Simulation summary

Within PBEsol on r2SCAN geometries, vacancy-assisted chromium migration in AlIr (space group Pm$\bar{3}$m) (occupying the Ir lattice site, associated with a missing Ir atom) (remark: not checked against measurements; an upper bound; activation energies built on it missed their lab check) is found to have a migration energy for three-dimensional diffusion of 4.64 eV and a highest transition-state energy among the impurity hops, referenced to the ground-state impurity–vacancy complex of 2.83 eV. Within PBEsol on r2SCAN geometries, vacancy-assisted yttrium migration in Al$_3$Ti (space group I4/mmm) (occupying the Al lattice site, associated with a missing Al atom) (remark: not checked against measurements; activation energies built on it missed their lab check) is found to have a migration barrier within the (001) plane of 1.54 eV, an upper-bound activation energy for migration in three dimensions of 2.19 eV and a highest transition-state energy among the impurity hops, referenced to the ground-state impurity–vacancy complex of 1.54 eV. Vacancy-assisted silicon migration in AlSc (space group Pm$\bar{3}$m) (starting from Si_Sc + V_Sc, lowest-energy pair with Si moved to the Al site) was studied in RPBE on r2SCAN geometries (remark: not checked against measurements; the whole cell distorts, so it may depend on the cell's size; activation energies built on it missed their lab check), where its migration energy for three-dimensional diffusion equals 1.15 eV and its highest transition-state energy among the impurity hops, referenced to the ground-state impurity–vacancy complex equals 1.15 eV. Migration of the chlorine interstitial in CaF$_2$ (space group Fm$\bar{3}$m) (path: the lowest for long-range travel, charge +1) was studied in HSE06 hybrid DFT (remark: not checked against measurements), where its migration barrier E$_m$ equals 1.04 eV, its pressure derivative of the migration barrier, dE_m/dP equals -2.0 Å3, its dE_m/dε for in-plane biaxial strain, (001) plane (ε > 0 in tension, min. over orientations) equals -3 meV/%, its highest slope of migration energy vs. tensile biaxial strain in the (001) plane among hop orientations equals 25 meV/%, its (∂E$_m$/∂ε)_min over orientations, uniaxial stress along [110], tension positive equals -28 meV/% and its maximum strain derivative of the migration barrier over orientations, uniaxial stress along [110] (tensile strain positive) equals 41 meV/%.